N8Sc3Ti5 (space group R-3m), oxygen substituting for nitrogen (next to 3 Sc and 3 Ti), 6.25% O substitution by r2SCAN => a-axis lattice constant 6.107 Å, cell parameter along the c axis 14.99 Å, mean dopant-site bond length (CN = 6) 2.204 Å, atomic volume change ΔΩ/Ω_0 0.054 %
AgCuHgSnTe4 (space group I-4), Pd substituting for Cu, 1 in 5 by r2SCAN => a-axis lattice constant 6.406 Å, cell parameter along the c axis 12.55 Å, mean dopant-site bond length (CN = 4) 2.617 Å, atomic volume change ΔΩ/Ω_0 0.324 %
Ca2Pd6Sb (space group C2/m) by r2SCAN => a-axis lattice constant 9.892 Å, unit-cell parameter b 5.683 Å, cell parameter along the c axis 6.301 Å, theoretical density 8.135 g/cc, mean nearest-neighbour (NN) spacing 2.680 Å, interaxial angle β in the conventional cell 104.4 °
ilmenite NiTiO3 (space group R-3), Pb substituting for Ni, 1 in 8 by HSE06 (remark: not the ground state) => a-axis lattice constant 5.087 Å, cell parameter along the c axis 14.01 Å, mean dopant-site bond length (CN = 6) 2.382 Å, atomic volume change ΔΩ/Ω_0 4.210 %
Ag3InSe4Ti (space group P-43m) by r2SCAN => a-axis lattice constant 6.340 Å
CoTi2Zn (space group P4/mmm) by r2SCAN => a-axis lattice constant 3.013 Å, cell parameter along the c axis 6.178 Å, theoretical density 6.516 g/cc, mean nearest-neighbour (NN) spacing 2.601 Å, minimum distance between any two atoms 2.569 Å
CdCu2S3SiTe (space group Cm), phosphorus substituting for sulfur (site 1 of 2), substitution level 1/12 by r2SCAN => a-axis lattice constant 8.024 Å, unit-cell parameter b 7.876 Å, cell parameter along the c axis 6.601 Å, mean dopant-site bond length (CN = 4) 2.281 Å, atomic volume change ΔΩ/Ω_0 0.243 %
monoclinic O2Zr, vanadium substituting for zirconium, substitution level 1/8 by HSE06 => a-axis lattice constant 5.119 Å, unit-cell parameter b 5.117 Å, cell parameter along the c axis 5.344 Å, mean dopant-site bond length (CN = 7) 2.123 Å, atomic volume change ΔΩ/Ω_0 -1.457 %
Cr4Se8Sn (space group R-3m) by PBEsol => a-axis lattice constant 7.051 Å, cell parameter along the c axis 20.64 Å
B2 VRu (space group Pm-3m), Mg substituting for V, 1 in 16 by r2SCAN => a-axis lattice constant 2.990 Å, mean dopant-site bond length (CN = 8) 2.638 Å, atomic volume change ΔΩ/Ω_0 0.392 %
PtTa2 (space group I4/mcm) by r2SCAN => a-axis lattice constant 6.396 Å, cell parameter along the c axis 5.164 Å, theoretical density 17.51 g/cc, mean nearest-neighbour (NN) spacing 2.690 Å, minimum distance between any two atoms 2.582 Å
KNaO6Ru2 (space group C2/c), cesium substituting for potassium, substitution level 1/4 by HSE06 (remark: not the ground state) => a-axis lattice constant 8.202 Å, unit-cell parameter b 14.03 Å, cell parameter along the c axis 7.022 Å, mean dopant-site bond length (CN = 6) 2.931 Å, atomic volume change ΔΩ/Ω_0 4.208 %